Calculated properties

* Hf4IrAs (space group P4/mcc), P dopant on an As site, sublattice concentration 1/4: PBEsol electronic DOS in a window of about ±0.4 eV centered on the Fermi energy 0.823 states/eV per atom
* Be2MgZn5S8 (space group Amm2): PBEsol (remark: doubtful: it relaxed to a cell whose proportions differ from the given one's by over 8%) electron band mass 0.22 m₀
* V3W6Cr2, thin film exposing the (110) face, thickness t ≈ 8 Å (ordered-cell indices): PBEsol electronic DOS in a window of about ±0.2 eV centered on the Fermi energy 0.862 states/eV per atom
* MnCr2TaO8, thin film exposing the (010) face, thickness t ≈ 10 Å (ordered-cell indices): r2SCAN (remark: not the ground state) electronic DOS in a window of about ±0.2 eV centered on the Fermi energy 0.341 states/eV per atom, degree of spin polarisation around EF 100 %, maximum local spin moment 3.241 μB
* PdAu14In (space group Amm2), neutral antisite Pd on the Au sublattice (site 3 of 7), supercell size: 32 atoms, reference: pure elements: MACE-MPA-0 (machine-learned potential) E_f -0.3 eV
* TiMo2S6 (space group Cm): r2SCAN+D3(BJ) length of lattice vector a 12.21 Å, lattice parameter b 3.214 Å, cell parameter along the c axis 9.577 Å, crystallographic density Dx 4.408 g/cm^3, mean NN distance 2.394 Å, conventional unit-cell parameter β 120.0 degrees
* RhPd, (0001) film, about 9 Å thick ({0001} on the underlying hexagonal axes): r2SCAN work function Φ 5.1 eV
* BiSeO (space group I4/mmm), P dopant on an O site, sublattice concentration 1/10: r2SCAN theoretical widest band gap in the vicinity of the Fermi level 0.694 eV, theoretical energy gap between occupied and unoccupied states 0.000 eV